First-principles data

1. K2Mg2Be3F12 in P213: r²SCAN field gradient Vzz (Be) 0.074 ×10²¹ V/m², field gradient's asymmetry (Be) 0.47, quadrupole coupling size (Be) 0.095 MHz, highest NQR line (Be) 0.049 MHz
2. InMg4Pt5 in P4/mmm: r²SCAN field gradient Vzz (In) -5.39 ×10²¹ V/m², field gradient's asymmetry (In) 0.00, quadrupole coupling size (In) 101 MHz, highest NQR line (In) 16.8 MHz
3. AgF6NaSi in P312: r²SCAN field gradient Vzz (Si) 0.037 ×10²¹ V/m², field gradient's asymmetry (Si) 0.00, field gradient Vzz (F) 11.8 ×10²¹ V/m², field gradient's asymmetry (F) 0.41
4. PdY2Zn2 in C2/m: r²SCAN field gradient Vzz (Pd) 9.59 ×10²¹ V/m², field gradient's asymmetry (Pd) 0.08, quadrupole coupling size (Pd) 153 MHz, highest NQR line (Pd) 45.9 MHz
5. Pa2InSb3 in P-4m2: r2SCAN+rVV10 field gradient Vzz (In) -19.2 ×10²¹ V/m², field gradient's asymmetry (In) 0.00, quadrupole coupling size (In) 358 MHz, highest NQR line (In) 59.7 MHz
6. zinc titanium nitride in P3m1: r²SCAN field gradient Vzz (Zn) -5.52 ×10²¹ V/m², field gradient's asymmetry (Zn) 0.00, quadrupole coupling size (Zn) 16.3 MHz, highest NQR line (Zn) 4.88 MHz, field gradient Vzz (Ti) 2.54 ×10²¹ V/m², field gradient's asymmetry (Ti) 0.00
7. Ca3Ge2Zn2 in C2/m: r²SCAN field gradient Vzz (Zn) 10.8 ×10²¹ V/m², field gradient's asymmetry (Zn) 0.15, quadrupole coupling size (Zn) 31.8 MHz, highest NQR line (Zn) 9.51 MHz, field gradient Vzz (Ge) 14.5 ×10²¹ V/m², field gradient's asymmetry (Ge) 0.22
8. MoNi3O10Te2 in P212121: r2SCAN+U field gradient Vzz (Mo) 9.18 ×10²¹ V/m², field gradient's asymmetry (Mo) 0.51, quadrupole coupling size (Mo) 4.88 MHz, highest NQR line (Mo) 1.40 MHz
9. CoRhIr in P3m1: r²SCAN field gradient Vzz (Co) -2.00 ×10²¹ V/m², field gradient's asymmetry (Co) 0.00, quadrupole coupling size (Co) 20.4 MHz, highest NQR line (Co) 4.36 MHz, field gradient Vzz (Rh) -1.74 ×10²¹ V/m², field gradient's asymmetry (Rh) 0.00
10. BaO6RhSb in P312: r²SCAN field gradient Vzz (Sb) 4.22 ×10²¹ V/m², field gradient's asymmetry (Sb) 0.00, quadrupole coupling size (Sb) 55.5 MHz, highest NQR line (Sb) 16.6 MHz, field gradient Vzz (O) 7.74 ×10²¹ V/m², field gradient's asymmetry (O) 0.85
11. Ca3Ga2Pt4 in C2/m: r²SCAN field gradient Vzz (Ga) 10.7 ×10²¹ V/m², field gradient's asymmetry (Ga) 0.31, quadrupole coupling size (Ga) 44.4 MHz, highest NQR line (Ga) 22.6 MHz
12. La8CoIn2 in C2/m: r²SCAN field gradient Vzz (Co) 9.88 ×10²¹ V/m², field gradient's asymmetry (Co) 0.36, quadrupole coupling size (Co) 100 MHz, highest NQR line (Co) 21.2 MHz, field gradient Vzz (In) 5.33 ×10²¹ V/m², field gradient's asymmetry (In) 0.90
13. Ga2GeMnSr in P4/mmm: r²SCAN field gradient Vzz (Ge) -16.6 ×10²¹ V/m², field gradient's asymmetry (Ge) 0.00, quadrupole coupling size (Ge) 78.9 MHz, highest NQR line (Ge) 13.1 MHz
14. Cu5Pd6Ti in Cmmm: r²SCAN field gradient Vzz (Ti) 0.85 ×10²¹ V/m², field gradient's asymmetry (Ti) 0.38, quadrupole coupling size (Ti) 5.06 MHz, highest NQR line (Ti) 1.07 MHz
15. AcBrCN2 in P21/m: r²SCAN field gradient Vzz (Ac) -22.3 ×10²¹ V/m², field gradient's asymmetry (Ac) 0.14, field gradient Vzz (C) -4.06 ×10²¹ V/m², field gradient's asymmetry (C) 0.16, field gradient Vzz (Br) 7.14 ×10²¹ V/m², field gradient's asymmetry (Br) 0.72
16. CaGeRh3Si in P-6m2: r²SCAN field gradient Vzz (Ge) -7.99 ×10²¹ V/m², field gradient's asymmetry (Ge) 0.00, quadrupole coupling size (Ge) 37.9 MHz, highest NQR line (Ge) 6.31 MHz, field gradient Vzz (Si) -3.83 ×10²¹ V/m², field gradient's asymmetry (Si) 0.00